DFT results

r²SCAN run on Ti3Cu2O8 (C2/m) finished: total magnetic moment per atom = 0.0 Bohr magnetons per atom